Calculated properties

Within r2SCAN molecular dynamics, the recoil ejection of HfCl2 from the surface of reconstructed clean monoclinic HfO2(001) after O → 2 Cl replacement at a density of 2.8 per nm² (outward-normal kick to the whole HfCl2 group incl. shared ligands, 3 Hf-O and 2 Cl-Hf bonds to the surface, Hf 2.27 Å below the highest atom, 1.06 nm² cell, 0 K, one trajectory, 11.56 eV recoil) (remark: may be off, as the trajectory didn't conserve energy well) is found to have a HfCl2O exit angle relative to the normal as it clears the surface of 52 deg, a lateral center-of-mass kinetic energy of HfCl2O upon detachment from the surface of 0.94 eV, a rovibrational kinetic energy of HfCl2O as it clears the surface of 0.62 eV, a kinetic energy E_k of the slab as the HfCl2O comes free of the surface of 1.41 eV and a maximum atomic displacement in the slab as the HfCl2O clears the surface of 0.80 Å.

The recoil ejection of AlCl from the surface of initially clean Al(111) surface with Cl at a coverage of 14.5 × 10¹⁴ cm⁻² (kick along the outward normal to the group fragment of 1 Al and 1 Cl as a whole with ligands that it shared with its neighbours, which has 8 Al-Al and 1 Cl-Al bonds to the surface and whose Al lies 5.68 Å below the highest atom, 0.83 nm² cell at 0 K, one trajectory after a recoil of 11.31 eV) was studied in r2SCAN molecular dynamics, where its Al4Cl10 exit angle relative to the normal as it clears the surface equals 16 deg, its lateral center-of-mass kinetic energy of Al4Cl10 upon detachment from the surface equals 0.06 eV, its rovibrational kinetic energy of Al4Cl10 as it clears the surface equals 2.90 eV, its kinetic energy E_k of the slab as the Al4Cl10 comes free of the surface equals 0.55 eV and its maximum atomic displacement in the slab as the Al4Cl10 clears the surface equals 0.61 Å.